{"compound": "Ba2Ir2SnSi", "space_group": "P4mm", "system": "neutral Ba vacancy (next to 4 Ir and 4 Sn), 24-atom cell", "method": "HSE06", "DOS within ~0.4 eV of EF [states/eV per atom]": 0.449}